{"formula": "KNa4Cl5", "sg": "R-3m", "xc": "HSE06 hybrid DFT", "calculated smallest direct gap [eV]": 6.57}